{"formula": "reaction MoCp(CO)2(NO)(g) + 2 O3(g) → Mo(s) + 3 CO2(g) + HCN(g) + 3 CO(g) + 2 H2(g)", "xc": "r²SCAN+rVV10//rev-vdW-DF2", "remark": "this method missed its lab check, putting depositions too far uphill", "reaction energy (electronic) [eV]": -12.18, "free energy change of the reaction at 200 °C, 1 bar of each gas [eV]": -16.66, "free energy change of the reaction at 300 °C, 1 bar of each gas [eV]": -17.49, "free energy change of the reaction at 400 °C, 1 bar of each gas [eV]": -18.32}